Simulation summary

With DFT-r2SCAN, we obtain for dilute-limit Y incorporation in ScNbB₄ (space group Immm) (remark: it replaces Sc) a heat of solution ΔH_sol at the solubility limit of 0.27 eV and a relaxation volume ΔV_rel of 5.8 Å³ per solute atom.

With DFT-r2SCAN, we obtain for dilute-limit Si incorporation in Ca₄Ni₃C₅ (space group C2/m) (remark: it replaces C) a heat of solution ΔH_sol at the solubility limit of 1.99 eV and a relaxation volume ΔV_rel of 11.2 Å³ per solute atom.

With DFT-r2SCAN, we obtain for dilute-limit Nb incorporation in eta-W₃Fe₃N (remark: it replaces W) a heat of solution ΔH_sol at the solubility limit of 0.71 eV and a relaxation volume ΔV_rel of 2.0 Å³ per solute atom.

Calculations on dilute-limit As incorporation in Sc₃S₄ (space group C2/m) with DFT-r2SCAN (remark: it replaces S) yield a heat of solution ΔH_sol at the solubility limit of 0.16 eV and a relaxation volume ΔV_rel of 6.0 Å³ per solute atom.

Calculations on a dilute V solute in PbOsO3 (space group Fd-3m) with DFT-r2SCAN (remark: it replaces Os) yield a heat of solution ΔH_sol at the solubility limit of 0.65 eV, a relaxation volume ΔV_rel of -1.1 Å³ per solute atom and a solute magnetic moment of 1.0 μB.

Calculations on dilute-limit Ba incorporation in L10 NiPt with DFT-r2SCAN (remark: it replaces Ni) yield a heat of solution ΔH_sol at the solubility limit of 5.43 eV and a relaxation volume ΔV_rel of 22.6 Å³ per solute atom.

With r²SCAN+rVV10, we obtain for dilute-limit Ni incorporation in 1T-VS₂ (remark: it replaces V) a heat of solution ΔH_sol at the solubility limit of 0.54 eV, a relaxation volume ΔV_rel of 0.2 Å³ per solute atom and a solute magnetic moment of 0.3 μB.

Calculations on dilute F incorporated on the C sublattice in zeta-Fe2N-type W₂C with DFT-r2SCAN yield a heat of solution ΔH_sol at the solubility limit of 5.51 eV and a relaxation volume ΔV_rel of 6.0 Å³ per solute atom.

Calculations on a dilute Ru solute in NiSi2 (space group Fm-3m) with DFT-r2SCAN (remark: it replaces Ni) yield a heat of solution ΔH_sol at the solubility limit of -0.05 eV and a relaxation volume ΔV_rel of 3.4 Å³ per solute atom.

With DFT-r2SCAN, we obtain for a dilute Al solute in Cu7Ag (space group Fm-3m) (remark: it replaces Ag) a heat of solution ΔH_sol at the solubility limit of -0.46 eV and a relaxation volume ΔV_rel of -4.0 Å³ per solute atom.

With DFT-r2SCAN, we obtain for dilute-limit Al incorporation in HfTi₃N₄ (space group Pm3̄m) (remark: it replaces Hf) a heat of solution ΔH_sol at the solubility limit of 0.83 eV and a relaxation volume ΔV_rel of -7.7 Å³ per solute atom.

Calculations on dilute-limit Y incorporation in Cr₂GaC (space group P6₃/mmc) with DFT-r2SCAN (remark: it replaces Cr) yield a heat of solution ΔH_sol at the solubility limit of 1.39 eV and a relaxation volume ΔV_rel of 13.0 Å³ per solute atom.

With DFT-r2SCAN, we obtain for a dilute W solute in Pt7Cu (space group Fm-3m) (remark: it replaces Pt) a heat of solution ΔH_sol at the solubility limit of -0.13 eV and a relaxation volume ΔV_rel of -0.1 Å³ per solute atom.

With DFT-r2SCAN, we obtain for dilute-limit Ag incorporation in D8m Mo₅Si₃ (remark: it replaces Mo) a heat of solution ΔH_sol at the solubility limit of 1.92 eV and a relaxation volume ΔV_rel of 2.7 Å³ per solute atom.

With DFT-r2SCAN, we obtain for dilute-limit Ag incorporation in B27-TiB (remark: it replaces Ti) a heat of solution ΔH_sol at the solubility limit of 3.03 eV and a relaxation volume ΔV_rel of 1.1 Å³ per solute atom.

With DFT-r2SCAN, we obtain for dilute-limit Bi incorporation in kagome Fe₃Sn₂ (remark: it replaces Sn) a heat of solution ΔH_sol at the solubility limit of 0.65 eV and a relaxation volume ΔV_rel of 3.5 Å³ per solute atom.

Calculations on a dilute Co solute in ZrAl8C7 (space group R-3m) with DFT-r2SCAN (remark: it replaces Al) yield a heat of solution ΔH_sol at the solubility limit of 2.48 eV, a relaxation volume ΔV_rel of -2.0 Å³ per solute atom and a solute magnetic moment of 1.9 μB.

Calculations on dilute-limit Mn incorporation in gamma-brass Cu₉Ga₄ with DFT-r2SCAN (remark: it replaces Cu) yield a heat of solution ΔH_sol at the solubility limit of 0.33 eV, a relaxation volume ΔV_rel of 3.9 Å³ per solute atom and a solute magnetic moment of 3.8 μB.

Calculations on dilute-limit Si incorporation in 1T-VSe₂ (space group P3̄m1) with r²SCAN+rVV10 (remark: it replaces V) yield a heat of solution ΔH_sol at the solubility limit of 0.36 eV and a relaxation volume ΔV_rel of 2.4 Å³ per solute atom.

Calculations on a dilute Sn solute in ZrTe (space group P-6m2) with DFT-r2SCAN (remark: it replaces Te) yield a heat of solution ΔH_sol at the solubility limit of 0.71 eV and a relaxation volume ΔV_rel of 1.7 Å³ per solute atom.

Calculations on dilute-limit Zn incorporation in Y₂RhSi₂ (space group C2/m) with DFT-r2SCAN (remark: it replaces Si) yield a heat of solution ΔH_sol at the solubility limit of 0.22 eV and a relaxation volume ΔV_rel of 3.3 Å³ per solute atom.

With DFT-r2SCAN, we obtain for a dilute Sb solute in MnGe (space group P213) (remark: it replaces Ge) a heat of solution ΔH_sol at the solubility limit of 0.79 eV and a relaxation volume ΔV_rel of 11.4 Å³ per solute atom.

With DFT-r2SCAN, we obtain for dilute-limit Sn incorporation in HfRhGa (space group P6̄2m) (remark: it replaces Ga) a heat of solution ΔH_sol at the solubility limit of -0.18 eV and a relaxation volume ΔV_rel of 5.8 Å³ per solute atom.

With DFT-r2SCAN, we obtain for dilute Ba incorporated on the Mo sublattice in MoN (space group P6₃/mmc) a heat of solution ΔH_sol at the solubility limit of 5.82 eV and a relaxation volume ΔV_rel of 16.6 Å³ per solute atom.

With DFT-r2SCAN, we obtain for dilute O incorporated on the N sublattice in GaTi₃N₂ (space group P6₃/mmc) a heat of solution ΔH_sol at the solubility limit of 0.31 eV and a relaxation volume ΔV_rel of -0.6 Å³ per solute atom.

Calculations on dilute B incorporated on the Ge sublattice in Sr₃Al₂Ge₂ (space group Immm) with DFT-r2SCAN yield a heat of solution ΔH_sol at the solubility limit of 1.67 eV and a relaxation volume ΔV_rel of -12.6 Å³ per solute atom.

With r²SCAN+rVV10, we obtain for dilute-limit Mn incorporation in Sb₈Te₉ (space group R3̄m) (remark: it replaces Sb) a heat of solution ΔH_sol at the solubility limit of -0.02 eV, a relaxation volume ΔV_rel of -13.8 Å³ per solute atom and a solute magnetic moment of 4.4 μB.

Calculations on dilute-limit Cu incorporation in Ti₃O (space group P3̄1c) with DFT-r2SCAN (remark: it replaces Ti) yield a heat of solution ΔH_sol at the solubility limit of 1.75 eV and a relaxation volume ΔV_rel of -1.3 Å³ per solute atom.

Calculations on dilute-limit Pd incorporation in NbP (space group I4₁md) with DFT-r2SCAN (remark: it replaces Nb) yield a heat of solution ΔH_sol at the solubility limit of 1.87 eV and a relaxation volume ΔV_rel of 0.3 Å³ per solute atom.

With DFT-r2SCAN, we obtain for dilute-limit Bi incorporation in CsCl-type HfRh (remark: it replaces Hf) a heat of solution ΔH_sol at the solubility limit of 1.26 eV and a relaxation volume ΔV_rel of 9.8 Å³ per solute atom.

Calculations on a dilute Mo solute in rock-salt VN (space group Fm-3m) with DFT-r2SCAN (remark: it replaces V) yield a heat of solution ΔH_sol at the solubility limit of 1.46 eV, a relaxation volume ΔV_rel of 3.4 Å³ per solute atom and a solute magnetic moment of 0.3 μB.

Calculations on a dilute Fe solute in Nb6Zn7 (space group R-3m) with DFT-r2SCAN (remark: it replaces Zn) yield a heat of solution ΔH_sol at the solubility limit of 0.40 eV, a relaxation volume ΔV_rel of -0.9 Å³ per solute atom and a solute magnetic moment of 3.0 μB.